| Compound | Symmetry | Case | observed | Method | Result |
|---|---|---|---|---|---|
| rubidium hexabromostannate (Rb2SnBr6) | P-3m1 | - | - | r2SCAN+rVV10 | theoretical band gap 1.65 eV |
| ordered Ge0.5Si0.5 | P63mc | temperature: 300 | - | PET-OMAD, anharmonic (SCPH), static frequency at 300 K, on a structure that the potential relaxed and DFT didn't | static frequency of the lowest optical mode at Γ at 300 K by SCPH in a learned potential 61 cm⁻¹ |
| Tl3Pb | Pm-3m | - | - | r2SCAN meta-GGA | formation energy 0.00 eV/atom |
| sodium copper arsenide (NaCu4As2) | R-3m | - | - | r2SCAN+rVV10 | volume 15.9 Å³/atom |
| potassium iron selenide (KFeSe2) | C2/c | - | - | r2SCAN+rVV10 | hole mass in the heaviest direction 5.05 mₑ; holes' distance to the next band at their edge 0.48 eV; electrons' least distance to the next band, among the states near their edge 0.02 eV; holes' least distance to the next band, among the states near their edge 0.29 eV |
| NbI2Cl3 | P21 | gap: HSE06, wavelength: 589, thickness: 500 | - | r2SCAN+rVV10 with independent particles and HSE06's gap | electronic permittivity by independent particles 5.06 |
| Li-Pt compound Li2Pt | P-3m1 | - | - | r2SCAN meta-GGA | phonon-limited resistivity at 300 K 6.1 μΩ cm |
| barium sulfide (Ba2S3) | I41md | - | density = 4.13 g/cm³ (single crystal, X-ray density, X-ray diffraction) | r2SCAN meta-GGA | density 4.22 g/cm³; energy above competing phases 49 meV/atom; cohesive energy 4.51 eV/atom |
| cesium scandium hydride (CsScH4) | P4/mmm | - | - | r2SCAN+rVV10 | volume 17.2 Å³/atom |
| radium barium zinc nitride (RaBaZnN2) | P4/nmm | - | - | HSE06 hybrid DFT | assured density-of-states mass of the electrons in HSE06 1.61 mₑ; complexity factor of the holes in HSE06 3.5; density-of-states mass of the holes in HSE06 2.19 mₑ; hole mass in HSE06, in the lightest direction 0.64 mₑ; hole mass in HSE06, in the heaviest direction 13.43 mₑ; least vertical distance from the holes' band to the next, near its edge, in HSE06 0.00 eV |
| Ba3B2Se6 | R-3c | - | - | r2SCAN+rVV10 | volume 29.5 Å³/atom |
| Na-Tb-Tl compound Na3TbTl4 | Im-3m | - | - | r2SCAN meta-GGA | volume 26.2 Å³/atom |